## BeCu$_2$I$_4$(1 0 1) (space group #121), 15.8 Å film
hybrid DFT (HSE06) results
computed direct band gap: 3.868 eV

## RbAgF2 (space group R-3m), (11-20) surface, 12.3 Å film
HSEsol+SOC results
computed energy gap: 4.06 eV

## Y$_2$Ni$_2$O$_7$ (space group #227), substitutional S on the O site (SO) (next to 2 Ni), 1 in 28
DFT (r2SCAN) results
unit-cell edge length a: 10.00 angstrom
mean dopant-site bond length (CN = 2): 1.525 angstrom
change in cell volume per atom: 6.103 %

## Cs2TlMnCl6, (110) film, about 8 Å thick (on the ordered crystal's own axes), with F for the outermost Cl
DFT-PBEsol results
electron affinity (EA): 4.23 eV

## dicalcium manganate(0 1 0) (space group #55), 9.2 Å film
DFT (r2SCAN) results
net magnetization: 0.43 μB per atom

## Si$_7$GeSn$_6$ (space group #44), neutral vacancy on the Sn sublattice (VSn) (site 5 of 6), 28-atom cell, from the pure elements
DFT (r2SCAN) results
remark: doubtful: a reported test of magnetic order or of stability may not show what is said of it
E$_f$: 1.67 eV

## selenium disulfide (space group #1), substitutional Bi on the Se site (BiSe) (site 1 of 2), 1 in 12
r2SCAN+D3(BJ) results
net magnetic moment of the simulation cell (spin only): 0.999 μ_B
maximum site-projected spin moment: 0.345 μ_B

## Fe$_5$B$_2$Si (space group #69)
DFT (r2SCAN) results
density of states within about 0.4 eV of the Fermi energy: 0.558 states/eV per atom
spin polarization around the Fermi energy: -39.76 %
maximum site-projected spin moment: 2.467 μ_B

## Fe$_2$Pt, (001) film, about 11 Å thick
DFT-PBEsol results
density of states within about 0.2 eV of the Fermi energy: 1.078 states/eV per atom
spin polarization around the Fermi energy: -46.79 %
maximum site-projected spin moment: 2.925 μ_B

## CaPd$_3$V$_4$O$_{12}$ (space group #204), substitutional Ga on the vanadium site (Ga$_{V}$), 1 in 8
DFT-PBEsol results
ΔE$_{sub}$: 1.94 eV

## Al3In9P2Sb10 (space group Cm)
MACE-MPA-0+D3(BJ) (machine-learned potential) results
polycrystalline longitudinal sound velocity: 3.818 km/s
transverse elastic wave velocity in the polycrystal: 1.913 km/s
Debye temperature derived from elastic moduli: 202.6 K

## In$_4$Al$_4$Se$_3$S$_5$ (space group #6)
DFT (LDA) results
computed energy gap: 1.07 eV

## La$_3$PSe$_2$ (space group #71)
r2SCAN+SOC results
density of states within about 0.4 eV of the Fermi energy: 0.455 states/eV per atom

## HfTaGaC (space group #164)
DFT-PBEsol results
ΔH$_f$: -0.70 eV atom⁻¹

## Hf$_6$BGe$_2$ (space group #157)
HSE12s results
density of states within about 0.4 eV of the Fermi energy: 0.443 states/eV per atom

## Mg$_6$InGa$_5$ (space group #12), neutral vacancy on the Mg sublattice (VMg) (next to 6 Ga, 2 In and 4 Mg), 24-atom cell, from the pure elements
DFT (LDA) results
remark: doubtful: it includes the strain energy of another functional's geometry
E$_f$: 0.61 eV